Computed values

Zn+W co-substituted ZrO2 with the tetragonal P42/nmc structure (cation-site fractions: 6.25% Zn, 6.25% W), stress-free, one quasi-random Zr28Zn2W2O64 cell by r²SCAN (remark: not checked against measurements) => min(apc, bpc, cpc) 5.085 Å, intermediate pseudocubic lattice parameter 5.087 Å, longest pseudocubic lattice constant 5.272 Å